Q: What does DFT (PBEsol) give for PdSbF6 in Fm-3m (remark: without LO-TO splitting)?
A: The highest Γ-point phonon frequency is 424 cm⁻¹.

Q: What does DFT (PBEsol) give for YBiO4 in P2/c (remark: without LO-TO splitting)?
A: The highest Γ-point phonon frequency is 614 cm⁻¹.

Q: What does DFT (PBEsol) give for intermetallic PtPd4Cu4 in I4/mmm (remark: without LO-TO splitting)?
A: The highest Γ-point phonon frequency is 218 cm⁻¹.

Q: What does MACE-MPA-0 (machine-learned potential) give for intermetallic Ta8Nb in I4/mmm (remark: without LO-TO splitting)?
A: The highest Γ-point phonon frequency is 160 cm⁻¹.